DFT results

r2SCAN on r2SCAN+rVV10 geometries predicts that a surface O atom (bonded to Si, and to Sb of the adsorbate; accepting an H bond from O; 0.7 Å below the adsorbate-free surface's top heavy atom; one of 2 alike) beside the adsorbed product of the step O-H* + O-Sb(NMe2)2* → (O)2Sb(NMe2)* + HNMe2 (earlier: Sb(NMe2)3 binds at O-H and loses NMe2 as HNMe2) on a-SiO<sub>2</sub> (4.1 OH/nm²) (adsorbed at a surface density of 0.69 × 10¹⁴ per cm²) (remark: one small patch, and a learned potential made the glass; the surface is metastable, as it has a lower form; the product may have lower forms; less sure, as electrons probably drifted into a level that the hole pulls down) has a Bader charge of O (with the core hole, counting its charge) of -0.86 e.

r2SCAN on r2SCAN+rVV10 geometries predicts that a surface O atom (bonded to 3 La, and to Al of the adsorbate; 0.8 Å below the adsorbate-free surface's top heavy atom) beside the adsorbed product of the step O-AlMe2* + H2O → O-AlMe(OH)* + CH4 (earlier: AlMe3 monomer binds at O-H and loses Me as CH4) on hydroxylated hexagonal La<sub>2</sub>O<sub>3</sub>(0001) (10.0 OH/nm²) (adsorbed at a surface density of 0.83 × 10¹⁴ per cm²) (remark: one of several forms of this termination; the surface is metastable, as it has a lower form; the product may have lower forms) has a Bader charge of O (ground state) of -1.52 e.